Simulation summary

MoTi4N4(100) surface (space group I4/m, no. 87), t_film = 6.6 Å / DFT (r2SCAN) / E_vac − E_F 2.92 eV
Sr3Zn2Sn4, (110) film, about 9 Å thick (on the ordered crystal's own axes), with Pb for the outermost Sn / hybrid DFT (HSE06) / E_vac − E_F 3.23 eV
Co2NiCu2 (space group R-3m), (10-11) surface, 8.5 Å film / vdW-DF2 / E_vac − E_F 4.45 eV
CrLaAs2, (11-20) thin film, approximately 8 Å thick, indexed in the ordered unit cell, with Sm on the outermost La sites / DFT (PBEsol) / E_vac − E_F 3.77 eV